Calculated properties

| Formula | Space group | System | Method | Remark | Ga 2p ΔBE (initial state, defective minus perfect crystal, 2-atom average at 2.9 Å from the defect center) [eV] | Ga 2p EB(defective) − EB(pristine) in the initial-state picture for an atom 3.0 Å from the defect centre [eV] | Ga 2p ΔBE (initial state, defective minus perfect crystal, 2-atom average at 3.1 Å from the defect center) [eV] | Ga 2p ΔBE (initial state, defective minus perfect crystal, 2-atom average at 3.8 Å from the defect center) [eV] |
|---|---|---|---|---|---|---|---|---|
| β-gallium oxide | C2/m | pair made of interstitial Li and substitutional Zn on the Ga site (Li_i–Zn_Ga), charge 0, on the Ga site with 6 O at 1.94 to 2.07 Å | r2SCAN | such values missed their lab check, which had only other elements | 0.00 | 0.26 | -0.07 | -0.19 |